Relaxed structures from a DFT study of the aqueous cleavage of the Sn-O bond of Sn(OH)F2-OSn(OH)3 (a cluster model of SnO2) by water; 3 further explicit waters, hydrolysis

They can include metastable forms and fragments. Learned potentials proposed many of the starting structures.

The reactants' complex (2 F, 12 H, 9 O and 2 Sn atoms, singlet), relaxed in B3LYP-D4 in a continuum of water:
25
pbc="F F F"
O -2.221 -2.321 2.063
Sn -0.448 -1.69 1.409
O 0.602 -3.081 2.439
O 0.427 -0.036 2.168
O -1.648 -0.233 0.355
Sn -1.238 1.301 -0.997
O -0.564 2.664 -2.3
F -2.472 2.506 0.005
F -2.684 0.574 -2.166
O 0.165 -2.18 -0.453
O 0.368 1.825 0.373
O 0.182 -0.051 -1.912
O 2.453 1.345 -1.32
H -2.113 -3.07 2.671
H 1.559 -2.958 2.329
H 1.245 -0.237 2.651
H -0.981 3.526 -2.144
H 0.926 -2.784 -0.445
H 0.235 -0.941 -1.418
H 1.233 1.804 -0.111
H 0.461 1.156 1.134
H 1.093 0.341 -1.872
H -2.601 -0.386 0.47
H 2.769 2.038 -1.922
H 3.251 0.889 -1.007

The products' complex (2 F, 12 H, 9 O and 2 Sn atoms, singlet), relaxed in B3LYP-D4 in a continuum of water:
25
pbc="F F F"
O 2.819 2.119 1.525
Sn 1.012 1.229 1.716
O 0.679 1.944 3.542
O -0.903 0.24 2.054
O 1.579 -0.666 1.314
Sn -1.195 -1.511 -1.618
O -0.489 -1.261 -3.482
F -3.119 -1.549 -2.185
F -1.053 -3.514 -1.61
O 0.086 2.058 0.129
O -1.393 0.65 -1.423
O 0.906 -1.398 -1.065
O -1.64 -1.491 0.358
H 3.225 1.904 0.669
H 1.396 2.546 3.801
H -1.656 0.834 2.208
H -1.181 -1.45 -4.136
H 1.161 -1.109 -0.12
H 0.68 2.646 -0.366
H -0.773 1.181 -0.802
H -1.384 1.105 -2.282
H 1.481 -0.919 -1.685
H 2.546 -0.756 1.369
H -1.585 -2.379 0.746
H -1.198 -0.451 1.345

The reactants' complex (2 F, 12 H, 9 O and 2 Sn atoms, singlet), relaxed in B3LYP-D4 in a continuum of water:
25
pbc="F F F"
O 0.469 1.98 -0.14
Sn -0.613 0.897 1.204
O -0.483 2.373 2.57
O -1.868 -0.214 2.316
O -0.694 -0.538 -0.365
Sn 0.729 -1.491 -1.632
O -0.096 -3.308 -1.356
F 2.186 -2.073 -2.886
F -0.442 -1.03 -3.198
O -2.418 1.78 0.196
O 1.924 -1.654 0.021
O 1.199 -0.097 1.863
O 1.57 0.512 -1.887
H 1.028 2.643 0.296
H -0.957 2.137 3.383
H -1.967 -1.11 1.957
H -0.692 -3.532 -2.088
H 1.102 -0.588 2.697
H -3.186 1.928 0.777
H -2.255 2.625 -0.259
H 1.558 -0.766 1.146
H 2.867 -1.58 -0.194
H -1.567 -0.958 -0.439
H 1.433 0.883 -2.775
H 1.173 1.183 -1.21
